Simulation summary

LDA gives a N atom occupying an O lattice site (next to 1 Ga and 3 In) in gallium zinc indium oxide (GaZnInO4) (R3m) (site fraction 1/16) (remark: doubtful: it includes the strain energy of another functional's geometry) an energy of substitution of 4.92 eV.
PET-OMat-S (machine-learned potential) gives a Sb atom occupying a Si lattice site in cubic RhSi (P213) (site fraction 1/16) an energy of substitution of 1.99 eV.
GGA-PBEsol gives a Ge atom occupying a Sb lattice site (next to 2 Ga and 2 In) in indium gallium aluminum antimonide (InGa2AlSb4) (Pmm2) (site fraction 1/16) (remark: doubtful) an energy of substitution of 0.44 eV.
PET-OMat-S (machine-learned potential) gives a Cl atom occupying a S lattice site (site 2 of 3) in ordered PtS1.5Te0.5 (P3m1) (site fraction 1/12) (remark: doubtful: it includes the strain energy of another functional's geometry) an energy of substitution of -0.40 eV.
PET-MAD-S 1.6+D3(BJ) (machine-learned potential) predicts that a Sn atom occupying a Sb lattice site in marcasite-type RuSb2 (Pnnm) (site fraction 1/16) has an energy of substitution of 0.37 eV.
PW91 predicts that a Ni atom occupying an Ag lattice site in intermetallic AgIn3 (P63/mmc) (site fraction 1/6) (remark: doubtful: it includes the strain energy of another functional's geometry) has an energy of substitution of 0.37 eV.
RPBE gives Bi substituting for Sb in GaAlSb2 (P-4m2) (1 in 16) (remark: doubtful: it includes the strain energy of another functional's geometry) an energy of substitution of 0.48 eV.
GGA-PBE gives a Bi atom occupying a Sr lattice site in strontium titanium oxide (SrTiO3) (P4/mmm) (1-in-6 doping, with +1% equibiaxial strain parallel to (001)) an energy of substitution of 5.51 eV.
revTPSS predicts that a Ge atom occupying an Al lattice site (next to 6 Al, 2 Cu, 2 Mo and 2 Ta) in intermetallic TaMoCuAl5 (P4/mmm) (site fraction 1/20) (remark: doubtful: it includes the strain energy of another functional's geometry) has an energy of substitution of -0.26 eV.
LDA predicts that a Si atom occupying an Al lattice site in tantalum aluminum carbide (Ta3AlC2) (P63/mmc) (site fraction 1/8) has an energy of substitution of 0.23 eV.
vdW-DF-C09 gives Bi substituting for Zr in ZrTiH4 (C2/m) (1 in 4) (remark: doubtful: it includes the strain energy of another functional's geometry) an energy of substitution of 4.51 eV.
PET-OMAD-S (machine-learned potential) predicts that an As atom occupying a Ge lattice site (site 2 of 5) in ordered Sn0.2Si0.3Ge0.5 (Cm) (site fraction 1/15) has an energy of substitution of 0.42 eV.
r²SCAN gives a Nb atom occupying a Ti lattice site in tantalum titanium carbide (Ta2TiC3) (I4/mmm) (site fraction 1/5) (remark: doubtful: it includes the strain energy of another functional's geometry) an energy of substitution of 1.12 eV.
PET-OMat-S+D3(BJ) (machine-learned potential) predicts that Pb substituting for In in InGaSSe (R3m) (1 in 7) has an energy of substitution of 0.99 eV.
LDA gives an As atom occupying a S lattice site (site 3 of 4) in GeSb2S4 (R3m) (site fraction 1/16) an energy of substitution of 0.87 eV.
GGA-PBEsol gives a La atom occupying a Mg lattice site in magnesium cadmium zinc oxide (MgCd2ZnO4) (P3m1) (site fraction 1/4) an energy of substitution of -1.46 eV.
GGA-PBEsol gives a Ti atom occupying a Zr lattice site in C15 ZrV2 (Fd-3m) (site fraction 1/8) an energy of substitution of 0.16 eV.
PET-OMat-S (machine-learned potential) predicts that a Ta atom occupying a Nb lattice site in niobium sulfide (NbS2) (P63/mmc) (site fraction 1/8) (remark: doubtful: it includes the strain energy of another functional's geometry) has an energy of substitution of -0.10 eV.
GGA-PBE gives C substituting for P (next to 2 Ga and 2 In) in In4GaAlP6 (Pm) (1 in 12) an energy of substitution of 3.30 eV.
r²SCAN gives In substituting for Si in NiSi2 (Fm-3m) (1 in 16) an energy of substitution of 0.91 eV.
PBE+D3(BJ) predicts that a Sb atom occupying an As lattice site (site 3 of 8) in As4P (Cm) (site fraction 1/24) has an energy of substitution of 0.22 eV.
GGA-PBEsol gives a Cd atom occupying a Sb lattice site in titanium antimonide (TiSb2) (I4/mcm) (site fraction 1/16) an energy of substitution of 1.20 eV.
LDA gives a Bi atom occupying a Ge lattice site (4-fold site) in Ge2Si7C3 (Cm) (site fraction 1/6) (remark: doubtful: it includes the strain energy of another functional's geometry) an energy of substitution of 1.96 eV.
PET-MAD-S 1.6+D3(BJ) (machine-learned potential) gives a Ga atom occupying a Zn lattice site (site 1 of 3) in Cd3Zn3S5Te (P3m1) (site fraction 1/9) an energy of substitution of 1.13 eV.
GGA-PBEsol gives an Al atom occupying a Ga lattice site in scandium indium gallium oxide (ScInGa2O6) (P-3m1) (site fraction 1/6) an energy of substitution of -2.82 eV.
MACE-MPA-0 (machine-learned potential) predicts that a B atom occupying a Si lattice site (next to 1 C) in Si7C (P-43m) (site fraction 1/28) has an energy of substitution of 0.31 eV.
r2SCAN+D3(BJ) predicts that a Sb atom occupying a Sn lattice site (site 4 of 4) in ordered SnS1.75Se0.25 (Pm) (site fraction 1/8) has an energy of substitution of 1.13 eV.
optB86b-vdW predicts that an As atom occupying a Se lattice site (next to 3 Mo) in W3MoS4Se4 (P-6m2) (site fraction 1/12) (remark: doubtful: it includes the strain energy of another functional's geometry) has an energy of substitution of 1.54 eV.
PET-OMat-S (machine-learned potential) predicts that a Ge atom occupying an Al lattice site in AlPO4 (I-4) (site fraction 1/5) has an energy of substitution of 5.96 eV.
PBE+D3(BJ) predicts that an In atom occupying a Si lattice site (site 2 of 2) in Si3CO8 (C2) (site fraction 1/12) (remark: doubtful: it includes the strain energy of another functional's geometry) has an energy of substitution of 6.17 eV.
PBE+D3(BJ) predicts that a Sn atom occupying an In lattice site in indium phosphide (InP) (I-4m2) (1-in-16 doping, with -0.5% equibiaxial strain parallel to (001)) (remark: doubtful: it includes the strain energy of another functional's geometry) has an energy of substitution of 0.85 eV.
TPSS gives a Ga atom occupying a Sn lattice site in strontium tin sulfide (Sr2SnS4) (Ama2) (site fraction 1/4) (remark: doubtful: it includes the strain energy of another functional's geometry) an energy of substitution of 0.85 eV.